DFT results

LiSbTi2S6 [R3], +1.5% [0001] uniaxial strain / PBE0 / calculated minimum direct band gap 1.975 eV